Computed values

1. TbIrSi3 (space group I4mm, no. 107): r²SCAN R(450 nm) 54 %, R(550 nm) 53 %, R(633 nm) 56 %, R(650 nm) 56 %
2. K4P4O8N4H4·4H2O (space group P21/c): r²SCAN electron band mass 0.57 m_0
3. Y3AlO6 (space group R-3, no. 148): r²SCAN elastic tensor component C11 289 GPa, elastic tensor component C12 105 GPa, elastic tensor component C13 122 GPa, elastic tensor component C33 209 GPa, elastic tensor component C44 65.2 GPa, elastic tensor component C14 -7.8 GPa
4. CaMg2Cu2Sn2 (space group R-3m, no. 166): r²SCAN Re(ε) at 633 nm 12, imaginary part of the dielectric constant at a wavelength of 633 nm 21
5. Sc5Pt2Ga5 (space group C2/m, no. 12): r²SCAN intraband plasma frequency 2.56 eV, √⟨v_F²⟩ 3.13 ×10⁵ m/s, ρ0 × λ 25.3 ×10⁻¹⁶ Ω m², ωp,min 2.21 eV, ħω_p (max) 3.07 eV, ρ0λ along the best axis 18.0 ×10⁻¹⁶ Ω m²
6. YbNi2Sn (space group Fm-3m): r²SCAN convex hull distance ΔE_hull 124 meV atom⁻¹, atomisation energy per atom 3.97 eV per atom, ρ 10.42 g/cc, formation enthalpy with spin-orbit coupling -0.356 eV per atom
7. Y2CrN4 (space group P21/m, no. 11): r²SCAN energy separation between the two highest valence bands 0.48 eV
8. La8SnSb3Te4 (space group R-3m, no. 166): r2SCAN+rVV10 Te 5s PDOS at EF (states/eV/Te atom) 0.003, Te 5p PDOS at EF (states/eV/Te atom) 0.064
9. NbFe6Al5 (space group Immm, no. 71): r²SCAN (remark: metallic, and in good metals electrons carry most of the heat) B/G 1.29, compressional wave velocity 6.06 km s⁻¹, speed of sound (transverse waves) 3.74 km s⁻¹, mean sound velocity vm 4.12 km s⁻¹, Debye temp. 525 K, glass limit of κ_lat 1.4 W/m-K
10. C14H10CdN12S2 (space group C2/c, no. 15): r2SCAN+rVV10 average QTAIM atomic volume of Cd 15.4 Å3, average QTAIM atomic volume of C 9.5 Å3, average QTAIM atomic volume of N 15.4 Å3, average QTAIM atomic volume of H 6.1 Å3, average QTAIM atomic volume of S 29.9 Å3
11. natron (Na2CO3·10H2O): r2SCAN+rVV10 shifted to the HSE06 gap refractive index nb at 589 nm 1.43, RI at 589 nm (vibration direction 41° from a) 1.45, principal index of refraction at λ = 589 nm with vibration direction 16° from c 1.46; vs lab value: refractive index = 1.405 (at 589 nm)
12. Ca2PtZn6 (space group P-3m1): r²SCAN R(450 nm) 68 %, R(550 nm) 72 %, R(633 nm) 75 %, R(650 nm) 75 %